Formula & Case & Theory & Energy of formation [eV] \\
\hline
TiSbSe$_{4}$ & neutral selenium monovacancy ($\mathrm{V_{Se}}$) (next to 1 Sb and 2 Ti) in a sheet, 36-atom cell, from the pure elements & PET-MAD-S 1.6 (machine-learned potential) & 0.66 \\